First-principles data

| Crystal | Symmetry | Case | Functional | Remark | Result |
|---|---|---|---|---|---|
| O20 Sn9 Ti1 | C2/m | Cl atom occupying an O lattice site, 4i site, fractional coordinates 0.06, 0, 0.25, growth regime where this defect forms most readily | r2SCAN with HSE06 band edges | further charges may be stable | ΔHf (EF = E_VBM + Eg/2) 0.98 eV |
| Ba2CaPd3O6 | Fmmm | Co on Pd's site, site 8g at 0.33 0 0 | r2SCAN with HSE06 band edges | further charges may be stable | transition level ε(0/1−) measured down from the CBM 0.71 eV |
| N14 P8 Sr1 | Cmcm | n-type carriers | HSE06 + SOC | - | thermopower at 600 K for a doping level of 1e+18 cm⁻³ -586 μV K⁻¹; thermopower at 600 K for a doping level of 1e+19 cm⁻³ -388 μV K⁻¹; thermopower at 600 K for a doping level of 1e+20 cm⁻³ -198 μV K⁻¹; thermopower at 600 K for a doping level of 1e+21 cm⁻³ -62 μV K⁻¹ |
| Au1 Br1 Hg3 | R-3m | - | r2SCAN+rVV10 | - | EFG tensor eigenvalue Vzz for Au 22.7 ×10²¹ V/m²; EFG asymmetry parameter η at the Au site 0.00; abs(CQ) for Au 300 MHz; highest NQR transition frequency for Au 150 MHz; EFG tensor eigenvalue Vzz for Hg -39.7 ×10²¹ V/m²; EFG asymmetry parameter η at the Hg site 0.26 |
| rhombohedral LaAlO3 | - | pair made of an Al vacancy and a Ca atom occupying a La lattice site | HSE06 | the host may rearrange around Ca_La–v_Al(0); a level of Ca_La–v_Al may be missing | transition level ε(0/4−) measured from the VBM 1.44 eV; transition level ε(0/4−) measured down from the CBM 4.02 eV |
| NiRh3Ir12 | P4/mmm | - | r2SCAN + SOC | - | magnetocrystalline anisotropy constant -0.0024 MJ/m³; magnetocrystalline anisotropy energy -0.0033 meV per magnetic atom |
| Ba2 Ca1 O6 W1 | I4/m | Ca-on-W antisite | r2SCAN with HSE06 band edges | - | no. of unpaired electrons for defect charge 0 2 |
| Co2 Ni3 Rh1 | C2/m | - | r2SCAN + SOC | - | orbital moment μL of Rh for spins parallel to [−0.63 0 1] 0.058 Bohr magnetons; orbital moment μL of Rh for spins parallel to [0.51 0 1] 0.057 Bohr magnetons |